Computed values

compound	symmetry	case	lab value	functional	remark	result
HfNbC2	P-6m2	-	-	LDA	-	ΔHf -0.6 eV atom⁻¹
tetragonal LaSc2In3	P4/mmm, #123	in the unit cell of LaY2In3	-	PBEsol	without LO-TO splitting	top zone-centre optical mode 164 1/cm
trigonal Ag3PO4	P-3m1, #164	-0.5% [11-20] uniaxial strain	unstrained Ag3PO4 (cubic, P-43n): density 6.37 g/cm³ (298 K)	HSE06	-	lattice parameter a 6.838 angstrom; lattice parameter c 5.759 angstrom; ρ 5.984 g/cm³; average nearest-neighbour interatomic distance 1.811 angstrom; shortest Ag–neighbor distance in the first coordination shell 2.250 angstrom; d_max from Ag to its first coordination shell 2.691 angstrom
tetragonal HfSnO4	I-4m2, #119	-	-	vdW-DF	-	cell volume per atom 15 Å³/atom
orthorhombic Sr2ZnO3	Pnma, #62	+2% (100) biaxial strain, out-of-plane dimension fixed	-	rigid-ion Morse (force field)	-	strain-induced change in total energy 6.644 meV/atom; ⟨σ∥⟩ (tension positive) 3.433 GPa
Ti2MoB2	P4/mbm	-	-	r2SCAN	-	ΔHf -0.7 eV atom⁻¹
Hf6Nb2WIn3	Cmmm	-	-	optPBE-vdW	-	cell volume per atom 21 Å³/atom
WP2	Cmc21	-	-	HSE06	-	D(E) averaged from about 0.2 eV below to about 0.2 eV above EF 0.139 states/eV per atom
monoclinic K2ZrClI3Br2	Cm, #8	-	-	r2SCAN	-	ρ 3.652 g/cm³; average nearest-neighbour interatomic distance 2.823 angstrom; lattice parameter a 10.53 angstrom; lattice constant b 11.56 angstrom; lattice parameter c 7.493 angstrom; interaxial angle β in the conventional cell 132.0 degrees
rhombohedral Ba2RhCu2	R-3m, #166	-	-	HSE06	-	D(E) averaged from about 0.2 eV below to about 0.2 eV above EF 0.589 states/eV per atom
rhombohedral RbK2LaBr6	R3, #146	in the unit cell of RbK2LaI6	-	PBEsol	without LO-TO splitting	top zone-centre optical mode 146 1/cm
BaAuO4	P-1	-	-	r2SCAN	doubtful	conduction-band effective mass 1.74 m₀
tetragonal WRu2Ge	P4/mmm, #123	-	-	PET-OMat-S (machine-learned potential)	-	ΔHf -0.1 eV atom⁻¹
orthorhombic ordered Hf0.5Zr0.5O2	Pmn21, #31	+1.5% [100] uniaxial strain	-	PET-OMAD-S (machine-learned potential)	-	strain-induced change in total energy 1.709 meV/atom; uniaxial stress (+ tensile, − compressive) 3.679 GPa
tetragonal ordered Ba0.5Ca1.5Zn	P4mm, #99	-	-	PBEsol	-	D(E) averaged from about 0.2 eV below to about 0.2 eV above EF 0.847 states/eV per atom; VRH shear modulus G 15.30 GPa; Young's modulus (Voigt–Reuss–Hill average) 37.65 GPa; elastic stiffness constant C11 46.07 GPa; elastic stiffness constant C12 10.99 GPa; elastic stiffness constant C13 15.02 GPa
tetragonal Ga4As2BiP	I-4, #82	+1.6% biaxial strain parallel to (110)	-	vdW-DF2	without LO-TO splitting	top zone-centre optical mode 267 1/cm
CuZrSe2	P-3m1	-	-	PBEsol	-	D(E) averaged from about 0.2 eV below to about 0.2 eV above EF 0.428 states/eV per atom; ⟨vF⟩ 5.202 10⁵ m/s; direction-averaged Drude plasma frequency 4.289 eV; intraband plasma frequency ωp (E ∥ ab) 5.056 eV; c-axis Drude plasma frequency 2.016 eV; ρ0λ averaged over transport directions 15.24 10⁻¹⁶ Ω m²
BaBePH	P3m1	-	-	PBEsol	-	minimum optical phonon frequency ω_min at the Γ point (imaginary modes negative) 173.0 1/cm; mean electronic dielectric constant ε∞ 9.434; isotropically averaged refractive index n(λ → ∞) 3.071; birefringence (ne − no) -0.112
monoclinic Cd3In3P3Se2S	Cm, #8	P = 0.5 GPa	-	HSE06	-	d_max from Cd to its first coordination shell 2.662 angstrom; ΔV/V -0.806 %
orthorhombic Cs2CdSe2	Ibam, #72	-	-	PBEsol	-	conduction-band effective mass 0.25 m₀
cubic WIrGe	F-43m, #216	-	-	PBEsol	-	elastic stiffness constant C44 71.57 GPa; direction-averaged Drude plasma frequency 4.672 eV; ρ0λ averaged over transport directions 9.668 10⁻¹⁶ Ω m²; VRH Poisson's ratio 0.388; longitudinal sound velocity vl (polycrystalline) 4.597 km s⁻¹; isotropic aggregate VS 1.969 km s⁻¹
orthorhombic ordered Mg0.8Zn0.2S0.4Se0.6	Imm2, #44	+0.75% biaxial strain parallel to (001)	-	HISS	-	calculated Eg 4.1 eV
rhombohedral ordered Sn0.5Ge1.5O3	R3, #146	-	-	rVV10	-	compression modulus 46 GPa
cubic V3PtN	Pm-3m, #221	-	-	HSE06	-	VRH Poisson's ratio 0.334; longitudinal sound velocity vl (polycrystalline) 6.465 km s⁻¹; isotropic aggregate VS 3.226 km s⁻¹; θD from elastic constants 474.5 K